Q: What does r²SCAN give for LiMg2RuH7 (P63/mmc) (remark: has imaginary modes; without LO-TO splitting)?
A: The ω_max(Γ) is 1973 cm⁻¹.

Q: What does r²SCAN+U give for MgCrO(PO4) (C2/c) (remark: has imaginary modes; without LO-TO splitting)?
A: The ω_max(Γ) is 1075 cm⁻¹.

Q: What does r²SCAN give for LaZn2 (Imma) (remark: without LO-TO splitting)?
A: The ω_max(Γ) is 169 cm⁻¹.

Task: estimate the r²SCAN result for barium hexafluoroiridate(IV) (BaIrF6) (R-3) (remark: without LO-TO splitting).
Answer: ω_max(Γ) 616 cm⁻¹

Task: estimate the r²SCAN+rVV10 result for Sr2CaBi2 (P-3m1) (remark: without LO-TO splitting).
Answer: ω_max(Γ) 140 cm⁻¹

Q: What does r²SCAN give for magnesium ditantalate (MgTa2O6) (Pbcn) (remark: without LO-TO splitting)?
A: The ω_max(Γ) is 912 cm⁻¹.

Task: estimate the r²SCAN+rVV10 result for B4O5F2 (C2/m) (remark: has imaginary modes; without LO-TO splitting).
Answer: ω_max(Γ) 1450 cm⁻¹

Task: estimate the r²SCAN result for RbMgPO4 (Pnma) (remark: has imaginary modes; without LO-TO splitting).
Answer: ω_max(Γ) 1168 cm⁻¹

Q: What does r²SCAN+rVV10 give for Ba2YGaS5 (P-1) (remark: without LO-TO splitting)?
A: The ω_max(Γ) is 380 cm⁻¹.

Q: What does r²SCAN+rVV10 give for BaV2F12 (C2) (remark: without LO-TO splitting)?
A: The ω_max(Γ) is 802 cm⁻¹.

Task: estimate the r²SCAN+U result for Sr3LaMn2W2O12 (P1) (remark: without LO-TO splitting).
Answer: ω_max(Γ) 797 cm⁻¹

Task: estimate the r²SCAN result for Ba3HfNb4O15 (P4bm) (remark: has imaginary modes; without LO-TO splitting).
Answer: ω_max(Γ) 881 cm⁻¹